Calculated properties

According to r2SCAN, an N dangling bond (backed by three Ga) near the interface of SiO2 on GaN(1-100) (0.8 Å into the GaN from interface 1, total charge 0, reaction: N• + H2 → N-H + H) (remark: one path at one site in one model; not checked against measurements) has an initial-state energy relative to the isolated neutral dangling bond and gas-phase H2 of 0.19 eV, a TS energy referenced to the separated reactants, neutral dangling bond and gas-phase H2 of 0.26 eV and a ΔE(∞), reactants and products each at infinite separation of -0.25 eV.
At the LC-ωPBE level, a dangling bond on an N atom bonded to two Si, near Si3N4/polar-Al0.25Ga0.75N interfaces (2.7 Å into the amorphous Si3N4 from interface 1, the metal face, (0001), of Al0.25Ga0.75N against Si3N4, total charge 0, reaction: N• + H2 → N-H + H) (remark: one path at one site in one model; the dangling bond's spin starts on another atom; the released atom ends up bonded, not free; not checked against measurements) shows an initial-state energy relative to the isolated neutral dangling bond and gas-phase H2 of 0.99 eV, an EFS relative to neutral DB + H2(g) of -0.79 eV and a ΔE(∞), reactants and products each at infinite separation of -0.43 eV.